Task: estimate the MACE-MPA-0 (machine-learned potential) result for Co7Rh in Imm2.
Answer: bulk modulus 203 GPa

Task: estimate the PBEsol result for LuPo in R-3m.
Answer: bulk modulus 57 GPa

Task: estimate the r2SCAN result for indium gallium aluminum phosphide (InGa2Al3P6) in P3m1.
Answer: bulk modulus 85 GPa

Task: estimate the HSE06 result for hafnium silver silicide (HfAgSi2) in P4/nmm (cell parameters taken from HfCuSi2).
Answer: bulk modulus 191 GPa